Relaxed structures from a DFT study of O on P's site at the Ga core of the 30° Shockley partial in GaP (F-43m)

They can include metastable forms and reference structures, such as a clean host or a free molecule. Learned potentials proposed many of the starting structures, and made any amorphous part.

The defect in the dipole's cell (Ga288OP287, charge +1), relaxed in r2SCAN:
576
Lattice="20.6184 -18.908 0.9328 19.5518 18.908 -0.8187 0 0 15.4207" pbc="T T T"
P 12.016 9.045 -0.359
Ga 14.254 9.828 -0.254
Ga 27.621 9.828 -0.267
P 16.533 5.894 -0.177
Ga 25.443 6.67 -0.184
P 18.746 9.028 -0.181
P 25.411 9.028 -0.186
P 14.286 12.19 -0.214
Ga 16.524 12.974 -0.152
P 21.069 2.742 -0.052
Ga 16.596 3.535 -0.109
Ga 23.288 3.526 -0.08
P 23.225 5.885 -0.127
Ga 18.763 6.668 -0.129
Ga 20.971 9.818 -0.136
P 20.971 12.175 -0.118
Ga 23.194 12.961 -0.142
P 16.595 15.329 -0.054
P 23.213 15.319 -0.072
Ga 18.836 16.134 -0.023
P 12.471 -0.443 0.141
Ga 14.626 0.395 0.053
Ga 21.178 0.383 0.053
Ga 25.825 -2.745 0.23
Ga 12.492 -2.81 0.278
P 30.427 -3.448 0.381
Ga 10.315 -6.06 0.453
Ga 30.408 -5.833 0.466
P 10.345 -3.745 0.457
P 8.068 -6.739 0.574
Ga 5.866 -2.788 0.689
Ga 32.694 -2.699 0.814
P 5.909 -0.412 0.823
Ga 3.761 0.425 0.928
P 39.647 -0.409 1.058
Ga 37.442 0.39 1.111
P 32.87 -0.356 1.223
P 4.061 2.773 1.155
Ga 6.33 3.543 1.219
P 6.387 5.905 1.318
Ga 33.167 3.601 1.441
P 33.201 5.951 1.479
Ga 8.64 6.663 1.496
Ga 10.886 9.865 1.538
P 9.215 -0.603 1.616
P 10.985 2.697 1.624
P 30.954 2.886 1.611
Ga 28.758 6.73 1.618
P 28.729 9.076 1.647
Ga 13.211 3.528 1.731
P 13.159 5.891 1.653
P 26.557 5.903 1.736
Ga 15.393 6.674 1.727
P 15.377 9.038 1.691
Ga 17.602 9.833 1.713
Ga 24.299 9.811 1.749
P 17.722 2.748 1.842
Ga 26.614 3.54 1.785
P 19.883 5.892 1.811
Ga 22.111 6.668 1.798
P 22.075 9.028 1.791
P 17.637 12.187 1.782
P 24.294 12.168 1.768
Ga 19.87 12.976 1.812
P 28.887 -0.391 1.883
Ga 24.533 0.389 1.943
P 24.403 2.748 1.852
Ga 19.946 3.531 1.863
P 19.92 15.331 1.899
Ga 22.149 16.132 1.883
P 15.648 -0.399 2.034
P 22.315 -0.389 1.988
Ga 11.306 0.373 1.994
Ga 17.859 0.391 1.993
P 18.012 -16.148 2.118
Ga 20.235 -15.347 2.088
P 20.23 -3.539 2.11
Ga 15.775 -2.759 2.134
Ga 22.452 -2.751 2.116
P 20.298 -12.985 2.164
Ga 15.864 -12.183 2.222
Ga 22.529 -12.198 2.174
P 15.865 -9.826 2.246
P 22.553 -9.835 2.2
Ga 24.789 -9.051 2.241
Ga 18.087 -9.044 2.203
P 18.065 -6.684 2.188
P 24.778 -6.688 2.217
Ga 20.288 -5.9 2.172
P 13.57 -3.562 2.224
P 26.973 -3.535 2.197
Ga 29.204 -2.709 2.233
Ga 30.941 0.628 2.24
Ga 13.609 -5.923 2.265
Ga 27.014 -5.896 2.283
Ga 9.191 -2.891 2.309
P 29.278 -9.864 2.384
Ga 11.409 -9.076 2.379
P 11.399 -6.726 2.403
P 31.529 -6.665 2.432
Ga 6.958 -5.96 2.514
Ga 33.776 -5.903 2.629
P 6.974 -3.609 2.563
Ga 7.217 0.391 2.631
P 33.837 -3.546 2.726
Ga 36.1 -2.777 2.812
P 2.735 -0.409 2.861
Ga 0.537 0.401 2.917
P 36.341 -0.422 3.024
Ga 34.146 0.361 3.122
P 7.502 2.71 3.135
P 34.25 2.751 3.326
Ga 32.098 6.72 3.427
Ga 9.782 3.445 3.478
P 9.777 5.836 3.458
P 29.858 6.019 3.545
P 11.998 9.041 3.499
Ga 29.888 3.695 3.551
Ga 12.014 6.661 3.556
Ga 14.221 9.843 3.578
Ga 27.608 9.833 3.595
P 14.266 12.203 3.644
P 14.348 2.744 3.703
P 27.728 2.757 3.702
Ga 16.585 3.524 3.748
P 16.522 5.888 3.673
P 23.228 5.892 3.723
Ga 18.75 6.653 3.729
Ga 25.445 6.684 3.669
P 18.755 9.021 3.655
P 25.378 9.04 3.687
Ga 20.983 9.832 3.721
P 20.981 12.185 3.73
Ga 16.499 12.988 3.689
Ga 23.21 12.972 3.709
Ga 27.802 0.373 3.828
P 21.06 2.783 3.819
Ga 23.288 3.532 3.774
P 16.576 15.337 3.816
P 23.257 15.334 3.781
Ga 18.82 16.126 3.84
P 19.001 -0.391 3.916
P 25.605 -0.404 3.908
Ga 14.473 0.391 3.932
Ga 21.201 0.412 3.908
P 21.334 -16.141 4.011
Ga 23.572 -15.342 4.023
Ga 19.113 -2.753 4.029
P 12.23 -0.417 4.04
Ga 16.905 -15.352 4.064
P 16.963 -12.986 4.133
P 23.642 -12.981 4.105
Ga 19.185 -12.196 4.1
P 19.199 -9.833 4.127
Ga 21.428 -9.048 4.125
P 21.41 -6.687 4.108
Ga 16.952 -5.904 4.118
Ga 23.641 -5.906 4.131
P 16.9 -3.543 4.059
P 23.585 -3.546 4.062
Ga 12.437 -2.772 4.138
Ga 25.816 -2.755 4.092
Ga 25.884 -12.2 4.168
P 25.917 -9.832 4.185
Ga 14.757 -9.051 4.186
P 14.736 -6.695 4.177
P 28.171 -6.666 4.238
P 30.44 -3.443 4.234
P 12.543 -9.845 4.271
Ga 28.16 -9.043 4.287
Ga 10.255 -5.904 4.319
Ga 30.408 -5.83 4.324
P 10.218 -3.512 4.329
P 8.052 -6.721 4.433
Ga 5.938 -2.79 4.537
P 6.189 -0.424 4.633
Ga 32.728 -2.73 4.661
Ga 31.01 0.624 4.722
Ga 3.943 0.394 4.752
P 39.583 -0.415 4.933
Ga 37.382 0.394 5.001
P 4.091 2.757 5.001
P 33.062 -0.414 5.07
Ga 6.348 3.529 5.061
P 6.396 5.897 5.162
Ga 33.187 3.607 5.277
P 33.209 5.955 5.335
Ga 8.644 6.663 5.346
Ga 17.424 9.956 5.282
P 30.99 2.869 5.428
Ga 10.892 9.867 5.408
P 10.95 2.677 5.507
P 13.157 5.882 5.519
Ga 28.755 6.735 5.496
P 15.331 9.025 5.548
P 28.734 9.08 5.501
Ga 13.2 3.511 5.601
Ga 26.608 3.542 5.618
P 26.554 5.904 5.587
Ga 15.404 6.654 5.588
Ga 22.111 6.668 5.644
Ga 24.239 9.804 5.633
P 24.271 12.155 5.633
P 29.066 -0.34 5.729
P 24.399 2.748 5.704
P 17.731 2.769 5.697
Ga 19.935 3.587 5.743
P 19.861 5.985 5.709
P 21.979 9.018 5.692
P 17.639 12.214 5.651
Ga 19.895 12.962 5.67
P 19.925 15.32 5.749
Ga 22.154 16.129 5.727
P 15.674 -0.393 5.832
P 22.298 -0.398 5.85
Ga 17.877 0.404 5.818
Ga 24.504 0.388 5.822
Ga 20.224 -15.344 5.947
P 17.999 -16.146 5.979
P 20.293 -12.983 6.021
Ga 22.523 -12.191 6.031
P 18.064 -6.684 6.048
Ga 20.287 -5.902 6.03
P 13.576 -3.562 6.044
P 20.228 -3.542 5.969
P 26.994 -3.518 6.05
Ga 15.78 -2.756 5.974
Ga 22.45 -2.758 5.97
Ga 11.178 0.367 6.045
Ga 15.87 -12.181 6.076
P 15.868 -9.824 6.106
P 22.551 -9.829 6.057
Ga 18.089 -9.043 6.061
Ga 24.787 -9.045 6.101
P 24.784 -6.68 6.073
Ga 13.615 -5.923 6.104
Ga 27.022 -5.883 6.139
Ga 29.231 -2.676 6.083
P 29.283 -9.864 6.24
Ga 11.415 -9.079 6.197
P 11.405 -6.729 6.192
P 31.526 -6.663 6.292
Ga 6.941 -5.978 6.385
Ga 9.155 -2.891 6.378
Ga 33.77 -5.901 6.506
P 6.944 -3.631 6.458
P 33.824 -3.543 6.608
Ga 36.084 -2.77 6.693
P 2.767 -0.409 6.652
Ga 0.564 0.4 6.725
Ga 7.082 0.403 6.687
P 36.271 -0.409 6.924
Ga 34.059 0.419 7.047
P 7.463 2.734 7.013
P 9.158 -0.597 7.061
P 34.238 2.783 7.193
Ga 9.757 3.465 7.347
P 9.769 5.849 7.314
Ga 32.09 6.726 7.28
Ga 29.895 3.591 7.385
P 29.874 5.95 7.39
Ga 12.011 6.667 7.417
P 12.023 9.046 7.359
Ga 27.613 9.829 7.438
P 27.71 2.773 7.547
P 16.597 5.997 7.541
Ga 25.44 6.667 7.523
P 25.397 9.025 7.519
Ga 14.258 9.839 7.493
P 14.278 12.194 7.502
Ga 27.879 0.42 7.621
P 14.406 2.785 7.558
Ga 23.291 3.531 7.628
Ga 16.64 3.601 7.604
P 23.22 5.89 7.578
P 20.901 12.083 7.603
Ga 23.15 12.903 7.572
Ga 16.512 12.964 7.599
P 23.189 15.278 7.64
P 25.665 -0.392 7.733
P 21.069 2.757 7.653
Ga 18.816 6.902 7.658
Ga 20.778 9.69 7.658
P 16.595 15.321 7.665
Ga 18.836 16.129 7.695
P 18.964 -0.393 7.775
Ga 14.641 0.425 7.764
Ga 21.177 0.392 7.759
P 21.342 -16.143 7.856
Ga 16.905 -15.347 7.927
Ga 23.581 -15.345 7.866
P 16.883 -3.54 7.914
P 23.594 -3.539 7.913
Ga 19.1 -2.754 7.883
Ga 25.826 -2.746 7.94
P 12.483 -0.423 7.851
O 18.942 8.897 7.896
P 16.963 -12.984 7.991
P 23.646 -12.984 7.952
Ga 19.185 -12.195 7.958
Ga 25.889 -12.209 8.017
P 19.202 -9.833 7.984
P 25.918 -9.839 8.038
Ga 14.746 -9.048 8.041
Ga 21.429 -9.047 7.982
P 14.721 -6.689 8.033
P 21.415 -6.685 7.963
Ga 16.941 -5.902 7.973
Ga 23.645 -5.901 7.985
Ga 12.499 -2.797 7.987
P 12.523 -9.825 8.125
Ga 28.16 -9.048 8.143
P 28.167 -6.669 8.095
P 30.424 -3.447 8.095
Ga 10.315 -6.057 8.163
Ga 30.403 -5.832 8.185
P 10.35 -3.74 8.167
P 8.066 -6.738 8.284
Ga 5.847 -2.812 8.4
Ga 32.689 -2.699 8.532
P 5.904 -0.428 8.533
Ga 3.761 0.422 8.64
P 39.645 -0.413 8.769
Ga 37.441 0.392 8.828
P 32.867 -0.355 8.937
P 4.061 2.77 8.866
Ga 6.331 3.542 8.93
P 6.388 5.905 9.028
Ga 33.166 3.601 9.152
P 33.201 5.951 9.189
Ga 8.641 6.664 9.208
P 9.217 -0.601 9.324
P 10.992 2.701 9.334
P 30.954 2.887 9.322
Ga 28.76 6.728 9.325
P 28.736 9.075 9.344
Ga 10.899 9.862 9.262
Ga 13.219 3.534 9.444
P 13.168 5.895 9.366
P 26.56 5.9 9.441
Ga 15.4 6.677 9.447
P 15.487 9.031 9.361
Ga 17.799 9.697 9.351
Ga 24.287 9.809 9.447
Ga 26.617 3.537 9.492
P 19.895 5.92 9.527
Ga 22.129 6.656 9.527
P 22.059 9.008 9.511
P 17.68 12.091 9.454
P 24.284 12.161 9.48
Ga 19.869 12.969 9.532
P 28.886 -0.39 9.594
P 24.406 2.747 9.557
P 17.727 2.763 9.554
Ga 19.945 3.546 9.561
P 19.92 15.323 9.612
Ga 22.147 16.123 9.594
P 15.651 -0.391 9.743
P 22.32 -0.397 9.686
Ga 11.307 0.377 9.705
Ga 17.861 0.4 9.701
Ga 24.535 0.387 9.65
P 18.013 -16.148 9.831
Ga 20.235 -15.347 9.799
P 20.231 -3.541 9.818
Ga 15.778 -2.754 9.843
Ga 22.454 -2.757 9.821
P 20.297 -12.986 9.874
Ga 15.864 -12.183 9.932
Ga 22.528 -12.198 9.885
P 22.55 -9.835 9.912
Ga 18.087 -9.044 9.913
P 18.065 -6.685 9.897
P 24.776 -6.688 9.929
Ga 20.288 -5.901 9.882
P 13.572 -3.557 9.932
P 26.971 -3.535 9.908
Ga 29.202 -2.707 9.946
P 15.866 -9.826 9.956
Ga 24.785 -9.051 9.954
Ga 13.611 -5.919 9.973
Ga 27.012 -5.896 9.996
Ga 9.188 -2.89 10.017
Ga 30.939 0.629 9.953
P 29.286 -9.863 10.097
Ga 11.414 -9.075 10.083
P 11.402 -6.725 10.11
P 31.532 -6.666 10.145
Ga 6.951 -5.963 10.222
P 6.971 -3.613 10.273
Ga 7.215 0.386 10.338
Ga 33.779 -5.906 10.356
P 33.838 -3.548 10.439
Ga 36.104 -2.783 10.534
P 2.735 -0.415 10.57
Ga 0.538 0.399 10.627
P 36.339 -0.426 10.737
Ga 34.146 0.36 10.834
P 7.503 2.708 10.843
P 34.25 2.751 11.037
Ga 32.097 6.72 11.137
Ga 9.783 3.447 11.186
P 9.781 5.838 11.165
P 12.059 9.046 11.194
Ga 29.887 3.696 11.262
P 29.857 6.019 11.254
Ga 12.019 6.667 11.267
Ga 14.319 9.828 11.297
Ga 27.624 9.832 11.289
P 14.291 12.189 11.348
P 14.352 2.744 11.414
P 27.727 2.757 11.413
P 16.534 5.891 11.391
P 23.242 5.881 11.444
Ga 25.455 6.679 11.378
P 18.772 9.01 11.395
P 25.403 9.036 11.368
Ga 20.989 9.811 11.45
P 20.982 12.173 11.448
Ga 16.543 12.919 11.403
Ga 23.205 12.968 11.427
Ga 27.8 0.374 11.539
P 21.072 2.757 11.5
Ga 16.588 3.53 11.464
Ga 23.294 3.523 11.483
Ga 18.774 6.656 11.458
P 16.59 15.294 11.508
P 23.258 15.331 11.492
P 19.002 -0.396 11.621
P 25.603 -0.404 11.618
Ga 14.474 0.392 11.643
Ga 21.207 0.394 11.603
Ga 18.815 16.125 11.55
P 21.335 -16.142 11.721
Ga 23.573 -15.341 11.732
Ga 19.112 -2.756 11.736
P 12.231 -0.417 11.749
Ga 16.905 -15.35 11.775
P 16.962 -12.985 11.844
P 23.643 -12.981 11.815
Ga 19.184 -12.196 11.81
P 19.197 -9.833 11.838
Ga 21.426 -9.048 11.836
P 21.409 -6.687 11.818
Ga 16.951 -5.905 11.826
Ga 23.64 -5.906 11.842
P 16.899 -3.546 11.766
P 23.584 -3.546 11.771
Ga 12.438 -2.772 11.847
Ga 25.814 -2.754 11.803
Ga 25.885 -12.198 11.878
P 25.919 -9.831 11.895
Ga 14.756 -9.051 11.895
P 14.736 -6.696 11.885
P 28.171 -6.665 11.948
P 30.439 -3.443 11.944
P 12.542 -9.845 11.979
Ga 28.162 -9.043 11.997
Ga 10.257 -5.903 12.025
Ga 30.41 -5.829 12.035
P 10.219 -3.51 12.036
P 8.055 -6.721 12.137
Ga 5.937 -2.791 12.248
P 6.189 -0.424 12.343
Ga 32.728 -2.731 12.372
Ga 31.008 0.625 12.435
Ga 3.943 0.395 12.459
P 39.581 -0.415 12.64
Ga 37.382 0.397 12.708
P 4.093 2.758 12.71
P 33.059 -0.414 12.781
Ga 6.35 3.532 12.768
P 6.399 5.899 12.87
Ga 33.187 3.607 12.988
P 33.208 5.955 13.046
P 30.989 2.87 13.14
Ga 8.647 6.665 13.052
Ga 10.916 9.865 13.097
P 10.944 2.673 13.214
P 13.152 5.875 13.225
Ga 28.756 6.736 13.207
P 28.733 9.08 13.208
Ga 13.192 3.506 13.308
Ga 26.607 3.542 13.33
P 26.557 5.904 13.3
Ga 15.394 6.663 13.298
P 15.392 9.028 13.259
Ga 17.62 9.816 13.304
Ga 24.306 9.807 13.316
P 17.648 12.171 13.348
P 24.29 12.162 13.341
P 29.064 -0.339 13.44
P 17.729 2.746 13.406
P 24.399 2.744 13.417
Ga 19.953 3.521 13.426
P 19.894 5.879 13.383
Ga 22.117 6.663 13.365
P 22.089 9.021 13.366
Ga 19.876 12.969 13.379
Ga 22.154 16.136 13.434
P 15.67 -0.405 13.541
Ga 17.874 0.389 13.524
Ga 24.502 0.385 13.533
P 19.928 15.328 13.455
P 22.296 -0.4 13.558
P 17.999 -16.144 13.689
Ga 20.225 -15.343 13.657
P 20.293 -12.982 13.73
Ga 22.524 -12.19 13.741
Ga 20.286 -5.902 13.74
P 20.227 -3.543 13.679
Ga 15.777 -2.764 13.683
Ga 22.449 -2.758 13.68
Ga 15.869 -12.18 13.787
P 15.865 -9.824 13.817
P 22.551 -9.828 13.767
Ga 18.086 -9.043 13.772
Ga 24.788 -9.043 13.81
P 18.062 -6.684 13.758
P 24.783 -6.678 13.784
Ga 13.613 -5.926 13.813
Ga 27.022 -5.882 13.849
P 13.573 -3.567 13.754
P 26.993 -3.516 13.76
Ga 29.231 -2.675 13.793
Ga 11.176 0.364 13.755
P 29.298 -9.862 13.941
Ga 11.413 -9.08 13.906
P 11.403 -6.731 13.901
P 31.537 -6.664 13.996
Ga 6.952 -5.971 14.092
Ga 9.158 -2.888 14.087
Ga 33.787 -5.909 14.208
P 6.95 -3.625 14.168
P 33.83 -3.549 14.311
Ga 36.094 -2.783 14.382
P 2.768 -0.402 14.36
Ga 0.563 0.402 14.432
Ga 7.084 0.409 14.395
P 36.273 -0.416 14.626
P 7.463 2.738 14.721
P 9.157 -0.596 14.773
Ga 34.063 0.416 14.754
P 34.24 2.781 14.902
P 9.767 5.848 15.023
Ga 32.089 6.726 14.992
Ga 9.756 3.465 15.056
Ga 29.893 3.593 15.097
P 29.872 5.952 15.103
Ga 12.007 6.667 15.119
Ga 27.877 0.421 15.333
P 14.372 2.741 15.265
P 27.708 2.775 15.26
P 25.663 -0.392 15.446
P 18.963 -0.399 15.486
P 21.343 -16.141 15.565
Ga 16.905 -15.346 15.637
Ga 23.582 -15.343 15.575
P 16.881 -3.543 15.625
P 23.592 -3.535 15.627
Ga 19.098 -2.757 15.594
P 16.963 -12.982 15.701
P 23.647 -12.982 15.661
Ga 19.185 -12.194 15.668
Ga 25.891 -12.208 15.725
P 19.202 -9.832 15.694
P 25.923 -9.838 15.744
Ga 21.429 -9.046 15.692
P 14.719 -6.691 15.744
P 21.414 -6.684 15.674
Ga 16.939 -5.904 15.684
Ga 23.644 -5.897 15.697
P 12.518 -9.824 15.838
Ga 14.742 -9.05 15.753
Ga 28.167 -9.047 15.843
P 28.17 -6.669 15.801
